| crystal | symmetry | system | theory | result | lab value |
|---|---|---|---|---|---|
| In₄Sb₂Se₉ | #8 | in the unit cell of Bi₄Sb₂Se₉ | HSE06+D3(BJ) | computed lowest direct band-gap energy E_dir 1.069 eV | - |
| Y₂InGa₂As₅ | #107 | - | OFR2 | atomic volume 21.9 A^3/atom | - |
| SnO (tin monoxide) | #31 | (100) plane strained biaxially by -0.5% | rev-vdW-DF2 | computed E_g 1.41 eV | unstrained SnO (P4/nmm): band gap = 0.7 eV (indirect, optical absorption) |
| Pt2NbS6 | C2/m | - | rVV10 | N(E) within ~0.2 eV of E_F 0.614 states/eV per atom | - |
| SrMg₂Te₃ | #164 | - | GGA-PBEsol | hole effective mass (harmonic mean over directions) 0.280 mₑ | - |
| LiCd₃Ta₂Pd₁₈ | #107 | - | PET-OMAD-S (machine-learned potential) | single-crystal elastic constant C44 83.05 GPa; Poisson's ratio ν_H in the Hill approximation 0.336; polycrystalline longitudinal sound velocity 4.586 km/s; v_t (polycrystal) 2.279 km/s; θ_D from elastic constants 308.1 K | - |
| CsRb2Ag3As2 | R-3m | -4.5% biaxial strain in the (0001) plane, other dimensions held | HSE | computed lowest direct band-gap energy E_dir 1.751 eV; hole effective mass (harmonic mean over directions) 0.591 mₑ; strain energy per atom 21.07 meV per atom; mean biaxial stress (tension positive) -2.637 GPa | - |
| V₃Cu | #65 | - | r²SCAN | v_t (polycrystal) 2.930 km/s; θ_D from elastic constants 419.8 K | - |
| Al₃PAs₂ | #119 | - | GGA-PBEsol | v_t (polycrystal) 3.552 km/s; θ_D from elastic constants 419.6 K | - |
| Bi2ScS4I | C2/m | - | GGA-PBEsol | ρ_calc 5.899 g/cm^3; mean nearest-neighbour distance 2.697 Å; cell length a 12.47 Å; lattice constant b 3.845 Å; length of lattice vector c 9.348 Å; lattice parameter β (conventional cell) 115.6 degrees | - |
| MgAuSb | P63mc | - | GGA-PBEsol | N(E) within ~0.2 eV of E_F 0.228 states/eV per atom; polycrystalline shear modulus in the Voigt-Reuss-Hill approximation 16.88 GPa; VRH Young's modulus 46.82 GPa; single-crystal elastic constant C11 106.3 GPa; single-crystal elastic constant C12 74.93 GPa; single-crystal elastic constant C13 38.53 GPa | - |
| InSnTe2 | P4/mmm | - | SCAN | N(E) within ~0.2 eV of E_F 0.409 states/eV per atom; mean carrier speed at the Fermi energy 6.174 10⁵ m/s | - |